Calculated properties

crystal & case & method & remark & result \\
\hline
amorphous indium gallium zinc oxide with an atomic ratio of In:Ga:Zn = 1:1:4 & In atom (bonded to 5 O at 2.06 to 2.31 Å), defect-free, melt-quenched sample 5 & LAK on r²SCAN geometries & such values missed their lab check, which had only other elements; a learned potential made the glass & quadrupole coupling C_Q of ¹¹⁵In -279 MHz \\
amorphous indium gallium zinc oxide with an atomic ratio of In:Ga:Zn = 2:1:3 & In atom (bonded to 5 O; 3.99 Å from the defect) at an O vacancy (charge +2; the missing O was bonded to 2 In and 2 Zn; nearest metals Zn at 1.8 Å, In at 2.6 Å, Zn at 2.6 Å, In at 2.7 Å and In at 3.4 Å) & r2SCAN & such values missed their lab check, which had only other elements; a learned potential made the glass; includes a lasting rearrangement of the glass & quadrupole coupling C_Q of ¹¹⁵In 182 MHz; field-gradient asymmetry η 0.76 \\
amorphous In-Zn-O with In:Zn = 2:1 & In atom (with a share of the trapped electrons; neighbours O at 2.12, 2.12 and 2.18 Å; nearest metal In at 2.85 Å; 3.11 Å from the defect) at interstitial H (charge -1; as a hydroxyl; nearest metals Zn at 2.4 Å, In at 2.5 Å, Zn at 2.6 Å, In at 2.8 Å and In at 3.1 Å) & r2SCAN & such values missed their lab check, which had only other elements; a learned potential made the glass; metals trap two of the electrons, and in HSE06 such forms are almost never as stable as charge +1; includes a lasting rearrangement of the glass & quadrupole coupling C_Q of ¹¹⁵In 254 MHz; field-gradient asymmetry η 0.47 \\
amorphous indium gallium zinc oxide with an atomic ratio of In:Ga:Zn = 2:1:2 & In atom (bonded to 5 O; 3.43 Å from the defect) at an O vacancy holding one H (charge +1; as H on metal; the missing O was bonded to 2 Ga and 1 Zn; nearest metals Ga at 1.7 Å, Zn at 2.1 Å, Ga at 2.8 Å, Zn at 2.9 Å and In at 3.4 Å) & r2SCAN & such values missed their lab check, which had only other elements; a learned potential made the glass; includes a lasting rearrangement of the glass & quadrupole coupling C_Q of ¹¹⁵In 106 MHz; field-gradient asymmetry η 0.12 \\